bare Si(001)-2×1, band of the symmetric Si-H stretch of SiH2 bonded to C and Ge (one mode per cell) at the reacting site after the step SiH3CH3(g) → SiH2CH3* + H* (at neighbouring atoms of two dimers in one row (bare Si and bare Ge)), 2.4 nm² surface cell | DFT (PBEsol) (remark: not checked against measurements; the product may have lower forms) | infrared band strength per cell for out-of-plane polarisation 24 km/mol
freestanding (111)-oriented Hf0.5Zr0.5O2 thin film 5 cation layers thick, cut from the ferroelectric orthorhombic Pca2_1 phase, spontaneous polarization along c, Hf/Zr/Hf/Zr plane sequence, top and bottom surfaces each with 1 HCl added per 45 Å² | r²SCAN+rVV10 (remark: not checked against measurements) | fraction of the bulk polar displacement present at the slab centre, along the bulk polar direction 74 % | mid-film cation–anion polar displacement (in-plane magnitude) 0.213 angstrom | polar displacement Δz (cation minus anion) in the central layers of the slab, toward the positive surface 0.063 angstrom
(100)-(2×1) Si0.5Ge0.5 with one H on each dimer atom, etch step H(g) → H (on the site's own Si), with the surface's Ge-Si (the named bond) parted (the first reaction of H• near the Si-Ge back bond of (*Ge)2SiH2; once the site has reacted with 1 H2), Si site, starting bonds (Å): H 1.49, H 1.49, Ge 2.38, Ge 2.38, cell 1.22 nm² | RPBE//r²SCAN+rVV10 (remark: not checked against measurements; its electronic state is in doubt; one random arrangement of the alloy) | reaction energy relative to the separated reactants -1.22 eV
Mo monomer on bare MgO(100) | rev-vdW-DF2 (remark: the same calculation in r2SCAN+rVV10 missed its lab check on metal adatoms) | ΔE_ads from the free atom (negative = exothermic) -0.596 eV
two-atom system of uncharged Cs and Pb in free space, lowest-lying state found, classical elastic scattering, repulsive part of the interaction, vs. relative kinetic energy | scalar-relativistic Hartree-Fock (remark: not checked against measurements) | σ_MT(E = 100 eV) 6.67 Å² | σ_MT(E = 300 eV) 4.20 Å² | σ_MT(E = 1000 eV) 2.41 Å² | σ_MT(E = 3000 eV) 1.34 Å²
di-sec-butylamine adsorbed on α-cristobalite SiO2(101) with 4.9 single silanols per nm², coverage 0.61 per nm², intact | rev-vdW-DF2//r²SCAN+rVV10 (remark: the same calculation in r2SCAN+rVV10 missed its lab check) | E_ads (negative for stable adsorption) -1.05 eV
OH⁻ attack on a Ge(OH)F2-OGe(OH)3 cluster representing GeO2 with Ge–O bond rupture in aqueous medium, 3 additional explicit water molecules, 1 M etchant, associative mechanism | ωB97M-V/SMD//B3LYP-D4 (remark: this method missed its lab check) | ΔG_RC relative to isolated reactants (T = 25 °C) -41.5 kJ/mol | free energy of intermediate 1 (adduct) at 25 °C with respect to the separated reactants -18.6 kJ/mol | G(INT2, adduct) − G(separated reactants) at 25 °C -32.6 kJ/mol | free energy of adduct intermediate IM3 with respect to the isolated reactants at 25 °C -107.8 kJ/mol | Gibbs energy of the Ge–O bond-forming transition state TS4 referenced to infinitely separated reactants at 25 °C -69.1 kJ/mol | ΔG_IM4 relative to the sum of the isolated reactants (adduct, T = 25 °C) -80.6 kJ/mol
ring-opening reaction of cyclo[C(CH3)(NCH3)N(CH3)Si]* to adsorbed SiC(CH3)(NCH3)2 over Ru(10-11) | harmonic transition-state theory on rev-vdW-DF2 (remark: this method missed its lab check on barriers; a pose with a barely broken bond is lower; only an estimate, as no saddle converged; further bonds break past the saddle) | log10 of the rate constant of the forward reaction in s⁻¹ at 200 °C -9.2 | log10 of the rate constant of the forward reaction in s⁻¹ at 300 °C -5.2 | log10 of the rate constant of the forward reaction in s⁻¹ at 400 °C -2.3
wurtzite zinc monoxide [P6_3mc], As_O, charge 0, spin 1/2, about Cs symmetry, nucleus: Zn with 3 O at 1.96 to 1.98 Å and 1 As at 2.35 Å, 2.35 Å from the atom with the most spin | HSE06 hybrid DFT | ⁶⁷Zn quadrupolar coupling constant C_Q 16.6 MHz | η 0.73 | ∫(ρ↑ − ρ↓) dV over the atom's Voronoi cell 0.047 electrons | net s-electron spin within the atom's projector augmented-wave sphere 0.002 electrons | l = 1 component of the spin population in the atom's PAW sphere 0.013 electrons | d-projected spin magnetization within the atom's PAW sphere 0.015 electrons
a-Si3N4, reaction Si-N + HF → Si-F + H-N of one molecule with one Si-N bond, bond selected as typical, Si–N distance 1.75 Å, first shell of 4 N for the attacked Si and 3 Si for the leaving N, Si–N–Si angles involving the bond 113°, 123° | PBE0-D3(BJ) on r²SCAN+rVV10 geometries (remark: the same calculation in r2SCAN+rVV10 missed its lab check on reaction energies; a learned potential made the glass; other bonds change too; the molecule splits at another bond first; the attacked bond doesn't fully break) | ΔE_rxn (vs. free molecule + empty glass, negative = favourable) -0.10 eV
F-atom loss on electron ionization of gaseous HfFCl2 (products: HfCl2⁺ + F + 2 e⁻) | CCSD(T)//ωB97X-D3(BJ) (remark: not checked against measurements) | thermodynamic energy threshold E_thr at 0 K 14.35 eV
gaseous AlH2(NH2)⁺, doublet, cation of: amidodihydridoaluminium | ωB97X-D3(BJ) | Hirshfeld charge of the aluminum atom 0.77 e | stockholder (Hirshfeld) charge on each H atom attached solely to the central Al -0.09 e | Hirshfeld charge on the NH2 ligand 0.40 e | Hirshfeld ρ_s(Al) 0.04 | Hirshfeld spin population on each terminal H atom bonded to the central Al 0.03 | Hirshfeld ρ_spin(NH2) 0.90
Pca2₁ ZrO2 with 6.25% Ga on cation sites, compensated by vacancies on 1.56% of O sites, (001) film, biaxial strain ε = +1%, one quasi-random cation arrangement in a Zr30Ga2O63 cell | r²SCAN+rVV10 (remark: not checked against measurements) | a 5.314 angstrom | lattice parameter b 5.101 angstrom | c lattice parameter 5.049 angstrom
YAl3N4 [Cm], Ru_Al, chemically ordered alloy, 2a site, 4 N neighbors, mean bond length 1.95 Å | HSE06 hybrid DFT | d_min(Ru–N), q = 0 1.95 angstrom | off-center displacement of Ru (charge state 0) 0.13 angstrom | d_min(Ru–N), q = -1 2.05 angstrom | off-center displacement of Ru (charge state -1) 0.26 angstrom | d_min(Ru–N), q = -2 2.20 angstrom | off-center displacement of Ru (charge state -2) 0.13 angstrom
gas-phase dissociative electron attachment e⁻ + SiH3(nBu) → SiH2(nBu)⁻ + H | B2GP-PLYP-D3(BJ)//ωB97X-D3(BJ) (remark: not checked against measurements) | thermodynamic energy threshold E_thr at 0 K 2.73 eV
planar-constrained hexagonal h-Al0.67Sc0.33N doped with Ti on 6.25% of cation sites and charge-balanced by 2.08% cation vacancies, fully relaxed, single Al28Sc16Ti3N48 SQS | HSE06 on r²SCAN+rVV10 geometries (remark: not checked against measurements) | energy relative to the wurtzite phase 33.2 meV per formula unit
sapphire (aluminum(III) oxide), P_O, charge state q = 0, spin S = 1/2 | r2SCAN meta-GGA | smallest eigenvalue of the on-site force-constant matrix of P 9.5 eV/Å² | intermediate principal on-site spring constant k_mid of phosphorus 28.5 eV/Å² | P self-force constant along the stiffest principal axis 40.1 eV/Å²
monoclinic (P21/c) Hf0.5Zr0.5O2 where La and Ce occupy 6.25% and 3.12% of the cation sites and compensating vacancies occupy 1.56% of the O sites, fully relaxed, single Zr15Hf14La2CeO63 SQS | DFT (PBEsol) | mean static dielectric constant at fixed strain 21.1 | lowest eigenvalue of the clamped static dielectric tensor 17.7 | intermediate principal static dielectric constant at constant strain 22.0 | largest principal static ε_r at constant strain 23.5
the gas-phase dissociative ionization e⁻ + WCp(NO) → WCp + NO⁺ + 2 e⁻ | PBE0-D3(BJ)//ωB97X-D3(BJ) (remark: not checked against measurements; a ground state's spin is unsure; a structure keeps a stray imaginary mode) | thermodynamic energy threshold E_thr at 0 K 13.50 eV
gas-phase reaction BiCl2(OtBu) → BiCl2 + OtBu | PBE0-D3(BJ) (remark: not checked against measurements) | bond dissociation energy at 298 K (as an enthalpy) 242.6 kJ/mol | entropy change of the reaction at 298 K and 1 bar 182 J/(mol K)
Si-Si bond cleavage in SiH2(OH)-SiF3 (a cluster model of silicon) by HF in aqueous solution, 3 additional explicit water molecules, 1 M etchant, associative mechanism | B3LYP-D4/C-PCM (remark: this method missed its lab check) | free energy rise between the two structures that determine the ωB97M-V barrier (25 °C) 26.8 kJ/mol
AlN(10-10) with every surface Al capped by one NH2 and every surface N by one H, reaction N-H* + GaMe3 → N-GaMe2* + CH4 (first ligand exchange), cell area 0.93 nm² | r²SCAN+rVV10 | highest occupied level of the slab relative to the vacuum level after the reaction and removal of any gaseous product -5.38 eV | lowest unoccupied orbital energy of the slab on the vacuum scale after the step, once any gaseous product has left -1.27 eV | reaction-induced change in the cell's outward surface dipole, with any gaseous byproduct removed, relative to the surface before the step -0.05 e Å
freestanding (011)-oriented HfO2 thin film 8 cation layers thick, cut from the ferroelectric orthorhombic Pca2_1 phase, polar along c, F⁻ addition (positive face) paired with O-to-F exchange (negative face), 1 of each per cell, in-plane area 37 Å² | r²SCAN+rVV10 (remark: not checked against measurements) | eff. coordination no., cation layer 7 from the positive-polarization side 6.8 | eff. coordination no., cation layer 8 from the positive-polarization side 5.3
gas-phase reaction WHCl3 → WCl2 + HCl | transition-state theory on ωB97M(2)//PBE0-D3(BJ) (remark: not checked against measurements; the products need a change of spin) | log10 of the high-pressure-limit rate constant in s⁻¹ at 200 °C -19.1 | log10 of the high-pressure-limit rate constant in s⁻¹ at 300 °C -13.3 | log10 of the high-pressure-limit rate constant in s⁻¹ at 400 °C -9.2
reaction Ti(CH3CH(CH3)O)4(g) + 2 SiH4(g) → TiSi2(s) + 4 CH3C(CH3)O(g) + 6 H2(g) | RPBE//rev-vdW-DF2 (remark: this method missed its lab check, putting depositions too far uphill) | electronic contribution to the reaction energy 4.39 eV | ΔG_rxn (200 °C, each gas at 1 bar) -1.10 eV | ΔG_rxn (300 °C, each gas at 1 bar) -2.07 eV | ΔG_rxn (400 °C, each gas at 1 bar) -3.05 eV
GeF2(NH2) → GeF(NH2) + F (gas phase) | ωB97M-V//ωB97X-D3(BJ) (remark: not checked against measurements) | BDE at 0 K 3.05 eV
regular Si-O bond near the interface of orthorhombic Hf0.5Zr0.5O2(100) on amorphous SiO2, 0.6 Å into the amorphous SiO2 from interface 1, total charge 0, reaction: among the atoms of Si-O + HF, a step that breaks Hf-O, Hf-O, Si-O, Si-F and O-H and forms Hf-O, Hf-O, Si-F, Si-O and O-H | HSE06 hybrid DFT (remark: one path at one site in one model; a more direct path may be much lower; may include a change elsewhere in the stack; more than one step, with one saddle converged; not checked against measurements) | transition-state energy relative to the isolated neutral site and gas-phase HF 1.24 eV
thermal ALD of RuAl on Al-terminated RuAl(100) from RuCp2, then AlCl3, then H2, doses: 10 Pa for 2 s then 100 Pa for 10 s then 100 Pa for 10 s, with 5 s purges | a mean-field microkinetic model on optB88-vdW//rev-vdW-DF2 (worse than guessing on published processes) (remark: this model missed its lab check; the model has no sink for the precursor's carbon, so any that stays limits growth; no growth of RuAl; that may be false, as this functional puts deposition too far uphill) | net Al GPC at 100 °C 0.00 atoms/nm² | net Ru GPC at 100 °C 0.00 atoms/nm²
amorphous InGaZnO4, O atom (of a hydroxyl; neighbours Zn at 2.08 Å (which has 4 O), Ga at 2.13 Å (5 O), In at 2.18 Å (5 O); H at 0.974 Å; 0.97 Å from the defect) at interstitial H (charge +1; as a hydroxyl; nearest metals Zn at 2.5 Å, Ga at 2.5 Å, In at 2.6 Å, In at 3.4 Å and In at 3.4 Å), broadening width 1 eV, energies corrected to reproduce the experimental peak in ZnO | LAK with a full core hole on r²SCAN geometries (remark: such values missed their lab check; a learned potential made the glass) | E_onset (O K-edge, σ = 0.25 Mb) 533.72 eV | center of mass of the O K-edge XAS spectrum between 528 and 548 eV 539.25 eV | 1st peak energy in O K-XANES (of 2 peaks) 536.0 eV | absorption peak position E_peak at the O K edge (peak 2 of 2) 539.4 eV
two-atom system of uncharged Mg and Rh in free space, zero of energy at infinitely separated atoms, lowest electronic state obtained | scalar-relativistic CCSD(T) (remark: not checked against measurements) | V(r = 1.8 Å) 1.162 eV | V(r = 2 Å) -0.584 eV | V(r = 2.2 Å) -1.172 eV
Si-H cleavage reaction between the HF2⁻ anion and SiGe in aqueous media (cluster model: SiH2(GeH3)-H), 3 additional explicit water molecules, 1 M etchant, associative mechanism | r²SCAN-D4/SMD//B3LYP-D4 (remark: this method missed its lab check; the change with temperature is unreliable) | log10 of the per-bond transition state theory rate in s⁻¹ at 80 °C in 1 M etchant 2.3
aqueous conversion of [Zn(C3H6NO3)(H2O)4]⁺ (octahedral, singlet, ligand bound by 1 amine N and 1 carboxyl O, protonated at alcohol O) to [Zn(C3H6NO3)(H2O)3]⁺ (square pyramidal, singlet, ligand bound by 1 amine N and 1 carboxyl O, protonated at alcohol O), balanced by liquid water; ligand, in any protonation state: L-serinate | ωB97M-V/SMD//B3LYP-D4 with no outer waters (remark: not checked against measurements) | standard ΔG at 25 °C 4.3 kJ/mol